First-principles data

Within DFT (LDA), TiNi3Li2 (space group P4/mmm) (on the lattice of TiNi3Zn2) is found to have an electronic DOS in a window of about ±0.2 eV centered on the Fermi energy of 0.737 states/eV per atom.
CoHf2N (space group Cmcm, #63) (under uniaxial strain of -2.4% in the [010] direction, other dimensions fixed) was studied in DFT-PBEsol, where its electronic DOS in a window of about ±0.2 eV centered on the Fermi energy equals 0.672 states/eV per atom, its ΔE vs. the undeformed cell equals 8.905 meV atom⁻¹ and its applied uniaxial stress (σ > 0 for tension) equals -8.957 GPa.
MnCuGdGe2 (space group I-4m2, #119) was studied in PBEsol+U, where its electronic DOS in a window of about ±0.2 eV centered on the Fermi energy equals 0.512 states/eV per atom, its spin polarization P close to the Fermi level equals -28.41 % and its max. atomic spin moment m_s equals 6.958 μ_B.
Mo2ZrHf (space group P4/mmm, #123) was studied in DFT-HSE06, where its electronic DOS in a window of about ±0.2 eV centered on the Fermi energy equals 1.407 states/eV per atom, its mean magnitude of the group velocity on the Fermi surface equals 4.617 10⁵ m/s, its second-order elastic constant C11 equals 173.8 GPa, its second-order elastic constant C12 equals 155.4 GPa, its second-order elastic constant C13 equals 160.9 GPa and its second-order elastic constant C33 equals 169.6 GPa.
PdV (space group Pmma, #51) (under uniaxial strain of +1.5% in the [100] direction, other dimensions fixed) was studied in optPBE-vdW, where its electronic DOS in a window of about ±0.2 eV centered on the Fermi energy equals 1.373 states/eV per atom, its mean magnitude of the group velocity on the Fermi surface equals 2.556 10⁵ m/s, its ΔE vs. the undeformed cell equals 3.247 meV atom⁻¹ and its applied uniaxial stress (σ > 0 for tension) equals 4.621 GPa.
Within MS-PBEl, CuMoZr2 (space group P4/mmm, #123) is found to have an electronic DOS in a window of about ±0.2 eV centered on the Fermi energy of 0.874 states/eV per atom and a mean magnitude of the group velocity on the Fermi surface of 3.695 10⁵ m/s.
Within optB88-vdW, Pt3Ta (space group P4/mmm, #123) is found to have an electronic DOS in a window of about ±0.2 eV centered on the Fermi energy of 0.804 states/eV per atom and a mean magnitude of the group velocity on the Fermi surface of 5.308 10⁵ m/s.
Within PBEsol+SOC, CoIrMoW (space group Pmmm, #47) (cell parameters taken from WMoIrPt) is found to have an electronic DOS in a window of about ±0.2 eV centered on the Fermi energy of 0.729 states/eV per atom and a max. atomic spin moment m_s of 0.001 μ_B.